DFT results

## reaction MoO(acac)2(OH)* → MoO(acac)2* + OH* on Mo(111), acac: acetylacetonate
optB88-vdW//rev-vdW-DF2 results
remark: this method puts whole depositions too far uphill; close to its periodic image, so may depend on the cell's size
reaction energy at infinite separation of the adsorbed species: 0.05 eV

## reaction HfCpCl* → HfCl* + (Cp)* on Si-terminated HfSi(210) (axes b < c < a)
rev-vdW-DF2 results
remark: this method puts whole depositions too far uphill
reaction energy at infinite separation of the adsorbed species: 1.46 eV

## hydroxylated TiO₂ (anatase) (001), 4.7 terminal OH/nm^2, reaction O-H* + O-Ti(OH)3* → (O)2Ti(OH)2* + H2O (condensation; following O-H* + TiCl4 → O-TiCl3* + HCl and then O-TiCl3* + H2O → O-TiCl2(OH)* + HCl and then O-TiCl2(OH)* + H2O → O-TiCl(OH)2* + HCl and then O-TiCl(OH)2* + H2O → O-Ti(OH)3* + HCl; the grafted Ti is bonded to two O of the surface), 1.28 nm² surface cell
rev-vdW-DF2//r2SCAN+rVV10 results
remark: not checked against measurements
net reaction energy to the desorbed, separated products: 1.72 eV
reaction energy to separated products at the most favorable site found: 0.43 eV
reaction energy to the adsorbed products, before desorption: 0.29 eV
product desorption energy: 1.42 eV

## splitting of CH₃CH* into CH₃* + CH* on the mixed silicon/titanium-terminated Ti₅Si₃(0001) surface
RPBE//rev-vdW-DF2 results
remark: not checked against measurements; the program warned about an electronic state
reaction energy at infinite separation of the adsorbed species: -0.72 eV

## CaMgSi₂O₆ in the amorphous state, reaction Mg-O + NH3 → Mg-NH2 + H-O of one molecule with one Mg-O bond, lowest value found among bonds of this type
rev-vdW-DF2 on r2SCAN+rVV10 geometries results
remark: the same calculation in r2SCAN+rVV10 missed its lab check on reaction energies; a learned potential made the glass; the search is unsure in glasses with a metal; the attacked bond doesn't fully break
ΔE_rxn (vs. free molecule + empty glass, negative = favourable): 0.38 eV

## Nb₂O₅ in the amorphous state, reaction Nb-O + HCl → Nb-Cl + H-O of one molecule with one Nb-O bond, lowest value found among bonds of this type
PBE0-D3(BJ) on r2SCAN+rVV10 geometries results
remark: the same calculation in r2SCAN+rVV10 missed its lab check on reaction energies; a learned potential made the glass; the search is unsure in glasses with a metal; the attacked bond doesn't fully break
ΔE_rxn (vs. free molecule + empty glass, negative = favourable): -1.06 eV

## the reaction HCOOH* → COOH* + H* on Ru(10-15) precovered with 0.6 cymene per nm², 1.69 nm² cell, cymene: p-cymene
RPBE//rev-vdW-DF2 results
remark: not checked against measurements; an adsorbed state may be short-lived; the search may have missed a lower arrangement of the layer
reaction energy at infinite separation of the adsorbed species: -0.64 eV

## reaction TiBr₄* + SiH₃* → TiBr₃* + SiH₃Br* on Si/Ti-terminated C54-TiSi₂(131) (axes a < b < c)
optB88-vdW//rev-vdW-DF2 results
remark: this method puts whole depositions too far uphill
reaction energy at infinite separation of the adsorbed species: 0.15 eV

## the reaction Al(dmap)I* → Al(dmap)* + I* on Al/Cu-terminated θ-CuAl2(101), dmap: 1-dimethylamino-2-propoxide
rev-vdW-DF2 results
remark: this method puts whole depositions too far uphill
reaction energy at infinite separation of the adsorbed species: -0.02 eV

## Ge(111) with one H bonded to every outermost Ge atom, etch step (*Ge)GeHCl2 + H(g) → *Ge• + GeH2Cl2(g) (H• breaking the last Ge-Ge back bond), 1.25 nm² surface cell
RPBE//r2SCAN+rVV10 results
remark: not checked against measurements
minimum ΔE_rxn over the sites sampled (separated reactants → separated products): -1.44 eV

## reaction H2* + Cl* → HCl* + H* on Si-terminated PtSi(011) (axes b < a < c) precovered with 6.3 Cl per nm², surface cell area 1.58 nm²
rev-vdW-DF2 results
remark: not checked against measurements; the layer rearranges into a higher form than its reference, and a lower one may exist; the surface itself rearranges
reaction energy at infinite separation of the adsorbed species: 0.03 eV

## H₂O* → OH* + H* elementary reaction on Si-terminated IrSi ((011) facet, axes b < a < c) with an Si precoverage of 15.3 per nm², surface cell area 1.57 nm²
optB88-vdW//rev-vdW-DF2 results
remark: not checked against measurements; the surface itself rearranges; the layer is metastable
reaction energy at infinite separation of the adsorbed species: -1.93 eV